Within WC, tetragonal SrGeN2 [I-42d, tetragonal] is found to have a softest optical mode frequency at q = 0 (negative if unstable) of 134.5 cm-1.
Within AM05, trigonal Mg3AgCu2 [P-3m1, trigonal] is found to have a mean atomic volume of 15.9 Å³ per atom.
rhombohedral GeSi3 [R3m, rhombohedral] (-0.8% biaxial strain in the (0001) plane) was studied in PBEsol, where its calculated VBM–CBM gap equals 0.35 eV.
cubic Mn2FeSi [F-43m, cubic] was studied in HISS (remark: not the ground state; doubtful: the cell isn't fully relaxed; without LO-TO splitting), where its highest phonon wavenumber at q = 0 (without LO–TO splitting) equals 243 cm-1.
tetragonal AgCu5 [P4/mmm, tetragonal] (+1.5% uniaxial strain along [110]) was studied in SCAN+rVV10, where its near-Fermi-level density of states (DOS, window half-width ≈ 0.2 eV) equals 0.286 states/eV per atom, its ΔE vs. the undeformed cell equals 0.401 meV per atom and its uniaxial stress (tension positive) equals 0.228 GPa.
Within MACE-MPA-0 (machine-learned potential), Sc2TeS [P63/mmc] is found to have a compression modulus of 76 GPa.
tetragonal VW7 [P4/mmm, tetragonal] was studied in PBEsol, where its electron-phonon resistivity at 300 K equals 4.8 uOhm cm.
rhombohedral lanthanum(III) selenide (La2Se3) [R-3c, rhombohedral] was studied in r2SCAN, where its low-frequency dielectric constant equals 16.0.
quaternary Heusler CrFeCoGa [F-43m] was studied in PET-OMat-S (machine-learned potential) (remark: without LO-TO splitting), where its highest phonon wavenumber at q = 0 (without LO–TO splitting) equals 247 cm-1.
Y2S3 [P-3m1] was studied in HSE12, where its softest optical mode frequency at q = 0 (negative if unstable) equals 92.37 cm-1.
Within PET-OMat-S (machine-learned potential), rhombohedral Co2NiGe2 [R3m, rhombohedral] is found to have a compression modulus of 160 GPa.
Within r2SCAN, MnCoNi4 [Pmm2] (at 20 GPa) is found to have a softest optical mode frequency at q = 0 (negative if unstable) of 109.5 cm-1.